1. Ba₂AlTaO₆ in R-3m, No. 166: r²SCAN nearest-neighbour Al–O distance 1.92 angstrom, nearest-neighbour Ta–O distance 1.95 angstrom, nearest-neighbour Ba–O distance 2.75 angstrom